Simulation summary

| Compound | Symmetry | Case | Functional | Remark | Result | expt. |
|---|---|---|---|---|---|---|
| GaS | C2/m | neutral Ga vacancy (site 1 of 3), 36-atom cell, S-rich | rVV10 | - | E_form 1.58 eV | - |
| TaMn2Ge | Fm-3m | (110) surface, 6.2 Å film | r²SCAN+rVV10 | - | net magnetic moment μ 1.40 μB/atom | - |
| Cd4S3Se | Pmn2_1 | (110) surface, 10.9 Å film | PBEsol | - | EA 4.40 eV | - |
| V4Ru4Ni5 | I4/m | (100) surface, 13.8 Å film | HSE06 | - | density of states within about 0.2 eV of the Fermi energy 0.519 states/eV per atom | - |
| Bi2GeO5 | Cm | As substituting for O (site 3 of 4), 1 in 20 | HSE06 | doubtful | calculated largest gap near E_F 1.018 eV | Bi2GeO5 (orthorhombic, Cmc21): optical gap = 3.35 eV (powder, nanostructure, from absorption edge near 370 nm, nanosheet microflowers, UV-vis diffuse reflectance) |
| TaVFe2P2 | Pmn2_1 | - | optB86b-vdW | - | calculated bandgap energy 0.00 eV | - |
| TiRh | - | thin (001)-oriented layer, about 8 Å thick | HSE06 | - | workfunction 4.50 eV | - |
| Ga2BAs2Sb | Imm2 | (100) surface, 3.9 Å film | LDA | - | EA 3.92 eV | - |
| BaPdSn3 | I4mm | neutral Pd interstitial, 25-atom cell | rev-vdW-DF2 | - | density of states within about 0.4 eV of the Fermi energy 0.327 states/eV per atom | - |
| ZrTi3O8 | P-4m2 | neutral Ti monovacancy (V_Ti) (site 2 of 2), 48-atom cell | r²SCAN+D3(BJ)-ATM | - | total spin magnetic moment of the cell 3.997 Bohr magnetons; highest spin moment of any atom 0.816 Bohr magnetons | - |
| LuVO4 | C2/c | Ir on the Lu site (Ir_Lu), 1 in 4 | HSE06 | - | cell parameter a 4.915 Å; lattice parameter c 11.19 Å; average of the 8 shortest interatomic distances from the doping site 2.334 Å; relative change in volume per atom -1.026 % | - |
| monoclinic HfO2 | - | Rh on the Hf site (Rh_Hf), 1 in 8 | r2SCAN | doubtful: two programs disagree under PBEsol | substitution energy E_sub 10.06 eV | - |
| InAl2NAs2 | I-4m2 | neutral As self-interstitial (As_i), 30-atom cell, from the pure elements | MACE-MPA-0 (machine-learned potential) | - | E_form 0.77 eV | - |
| ScAuGa | P-62m | - | HSE06 | - | elastic stiffness constant C33 147.0 GPa; elastic stiffness constant C44 80.72 GPa; Poisson's ratio (Voigt–Reuss–Hill average) 0.254 | - |
| Sc2PAs | P4/mmm | Sn substituting for As, 1 in 8 | r2SCAN | - | cell parameter a 3.835 Å; lattice parameter c 5.425 Å; average of the 6 shortest interatomic distances from the doping site 2.799 Å; relative change in volume per atom 1.402 % | - |
| AgSn2Bi | Cmcm | - | PBEsol | - | V/N 25.0 Å³ per atom | - |
| InGa4P4As | Cm | - | SCAN+rVV10 | - | CBM effective mass 0.09 m_0 | - |
| pyrite-type PtP2 | - | Te on the P site (Te_P), 1 in 32 | WC | doubtful: it includes the strain energy of another functional's geometry | substitution energy E_sub 2.28 eV | - |
| Ti3WZn2 | P4/mmm | Ga on the Zn site (Ga_Zn), 1 in 8 | LDA | - | density of states within about 0.4 eV of the Fermi energy 0.871 states/eV per atom | - |
| Cu2C3S3 | P-1 | Cd on the Cu site (Cd_Cu) (site 3 of 3), 1 in 8 | r2SCAN | - | substitution energy E_sub -0.36 eV | - |
| V | Fd-3m | (001) surface, 4.6 Å film | TM | doubtful: it includes the strain energy of another functional's geometry | surface formation energy 3.38 J/m² | V (bcc, Im-3m): mean surface energy = 2.5 J/m² |
| ReFeP | Pnma | (010) surface, 5.6 Å film | TM | - | density of states within about 0.2 eV of the Fermi energy 0.867 states/eV per atom; electron spin polarization in an energy window around E_F -16.50 %; highest spin moment of any atom 1.630 Bohr magnetons | - |
| RhAl3 | P6_3/mmc | (11-20) surface, 8.5 Å film | HISS | - | calculated bandgap energy 0.00 eV | - |
| RaCaScSbO6 | F-43m | - | HSE06+BSE | - | 589 nm refractive index with excitonic contributions included 2.108 | - |